First-principles data

| Compound | Space group | System | Method | Remark | Substitution energy E_sub [eV] |
|---|---|---|---|---|---|
| TaNbAsP | P1 | hafnium on the niobium site (Hf_Nb) (next to 2 As and 4 P), 1 in 12 | GGA-PBEsol | - | -0.3 |
| Zr6BiSb | Pm-3 | As substituting for Bi, 1 in 4 | r²SCAN-L | doubtful: it includes the strain energy of another functional's geometry | -0.8 |